[HSE06@PBE] tetragonal GaInO3 [I4/mcm], at 9 GPa: calculated energy band gap = 1.8 eV [lab value: GaInO3 (β-Ga2O3 type, C2/m) at ambient pressure: band gap 3.3 eV (approximate)]
[rev-vdW-DF2] orthorhombic CuFeSeTe [Pmm2], -1.6% biaxial strain in the (001) plane: volume per atom = 21 Å3/atom